Compound & Space group & System & Method & Result & observed \\
\hline
AsNO & Cc, monoclinic & keeping the PNO lattice & HSE06+BSE & ground-state direct-exciton binding energy 0.683 eV; lowest bright exciton energy 4.560 eV; refractive index n at 589 nm with electron-hole interaction 2.111 & - \\
2H-WTe2 & P63/mmc & - & r2SCAN+rVV10 & a 3.545 Å; lattice parameter c 14.24 Å; D$_{calc}$ 9.407 g/cm³; ⟨d$_{NN}$⟩ 2.726 Å; shortest center-to-vertex distance in the W coordination polyhedron 2.726 Å; maximum first-shell bond length around tungsten 2.726 Å & WTe2 (orthorhombic, Pmn21): density = 9.51 g/cm³ \\